Within r2SCAN meta-GGA, a Cu substitutional on Si (Cu_Si) in low quartz (SiO2) (total spin moment of 3 μB in the 0 charge state and 2 μB in the -1 charge state) (remark: such energies were too low in their lab check) is found to have a vertical PL energy, conduction band electron captured by the defect at q = 0 of 4.07 eV, an E_opt (vertical), electron photoionization to the conduction band from charge -1 of 5.77 eV, a vertical emission energy for radiative hole capture at charge state -1 of 0.84 eV and a vertical optical ionization energy, hole to the valence band, initial charge state 0 of 2.54 eV. The Fe interstitial (Fe_i) in 4H-SiC (net magnetization 3 μB (q = +1), 2 μB (q = 0), metastable geometry for q = 0) was studied in HSE06 hybrid DFT (remark: such energies were too low in their lab check), where its vertical PL energy, conduction band electron captured by the defect at q = +1 equals 0.61 eV, its E_opt (vertical), electron photoionization to the conduction band from charge 0 equals 1.39 eV, its vertical emission energy for radiative hole capture at charge state 0 equals 1.75 eV and its vertical optical ionization energy, hole to the valence band, initial charge state +1 equals 2.53 eV. Within DD-r2SCAN, the Li interstitial (Li_i) in monoclinic HfO2 (P21/c, no. 14) (total spin moment of 0 μB in the +1 charge state and 1 μB in the 0 charge state) (remark: one charge is never the lowest (negative U); the host also self-traps holes; such values missed their lab check) is found to have a vertical emission energy for radiative hole capture at charge state 0 of 4.85 eV. Si on N's site in wurtzite GaN (P63mc) (net spin 1 μB at charge +2 and 2 μB at charge +1, in a metastable form at charge +2) was studied in r2SCAN meta-GGA (remark: one charge is never the lowest (negative U); the same atoms are lower as another defect; such energies were too low in their lab check), where its vertical PL energy, conduction band electron captured by the defect at q = +2 equals 1.89 eV and its vertical optical ionization energy, hole to the valence band, initial charge state +2 equals 0.48 eV. Interstitial Ir in β-Si3N4 (P63/m) (net spin 1 μB at charge 0 and 0 μB at charge -1) was studied in DD-r2SCAN (remark: such values missed their lab check), where its vertical PL energy, conduction band electron captured by the defect at q = 0 equals 1.51 eV, its E_opt (vertical), electron photoionization to the conduction band from charge -1 equals 4.58 eV, its vertical emission energy for radiative hole capture at charge state -1 equals 2.37 eV and its vertical optical ionization energy, hole to the valence band, initial charge state 0 equals 5.45 eV. Within HISS, Ta at a substitutional site (Ta_Si) in Si (total spin moment of 1 μB in the 0 charge state and 2 μB in the -1 charge state) (remark: such values missed their lab check) is found to have a vertical PL energy, conduction band electron captured by the defect at q = 0 of 0.36 eV, an E_opt (vertical), electron photoionization to the conduction band from charge -1 of 0.43 eV, a vertical emission energy for radiative hole capture at charge state -1 of 0.99 eV and a vertical optical ionization energy, hole to the valence band, initial charge state 0 of 1.06 eV. Within DD-r2SCAN, interstitial H in monoclinic ZrO2 (P21/c) (net spin 1 μB at charge 0 and 0 μB at charge -1, in a metastable form at charge -1) (remark: one charge is never the lowest (negative U); a lower electronic state was found; the host also self-traps holes; such values missed their lab check) is found to have a vertical emission energy for radiative hole capture at charge state -1 of 4.99 eV. An Ag substitutional on Ga (Ag_Ga) in InGaZnO4 (P2/m, no. 10) (cation-ordered cell, M = 0 μB at charge 0, M = 1 μB at charge -1) was studied in HSE06 hybrid DFT (remark: such energies were too low in their lab check), where its vertical PL energy, conduction band electron captured by the defect at q = 0 equals 0.50 eV, its E_opt (vertical), electron photoionization to the conduction band from charge -1 equals 2.37 eV, its vertical emission energy for radiative hole capture at charge state -1 equals 0.65 eV and its vertical optical ionization energy, hole to the valence band, initial charge state 0 equals 2.52 eV. Within HISS, Fe on Ga's site in beta-Ga2O3 (C2/m) (on the Ga site with 6 O neighbours at a mean 2.00 Å, net spin 5 μB at charge 0 and 4 μB at charge -1) (remark: this level is far from its measurements; such values missed their lab check) is found to have a vertical PL energy, conduction band electron captured by the defect at q = 0 of 0.28 eV and an E_opt (vertical), electron photoionization to the conduction band from charge -1 of 2.38 eV. Within HISS, a Ge interstitial (Ge_i) in zinc-blende Si0.5Ge0.5 (ordered alloy, total magnetic moment 0 μB for q = +2 and 1 μB for q = +1) (remark: one charge is never the lowest (negative U); such values missed their lab check) is found to have a vertical PL energy, conduction band electron captured by the defect at q = +2 of 0.26 eV, an E_opt (vertical), electron photoionization to the conduction band from charge +1 of 0.48 eV, a vertical emission energy for radiative hole capture at charge state +1 of 0.87 eV and a vertical optical ionization energy, hole to the valence band, initial charge state +2 of 1.09 eV. A Cr substitutional on In (Cr_In) in bixbyite In2O3 (Ia-3, no. 206) (In site surrounded by 6 O atoms averaging 2.19 Å away, m_tot(q = +1) = 2 μB, m_tot(q = 0) = 3 μB, q = 0 not in its ground-state configuration) was studied in HSE06 hybrid DFT (remark: the host also self-traps holes; such energies were too low in their lab check), where its vertical emission energy for radiative hole capture at charge state 0 equals 0.51 eV. Within r2SCAN meta-GGA, Cu on Hf's site in HfZrO4 (Pc) (net spin 3 μB at charge +2 and 4 μB at charge +1, in a metastable form at charge +1) (remark: the same atoms are lower as another defect; one charge is never the lowest (negative U); a lower electronic state was found; one charge would lose its carrier to a band; such energies were too low in their lab check) is found to have a vertical PL energy, conduction band electron captured by the defect at q = +2 of 2.90 eV.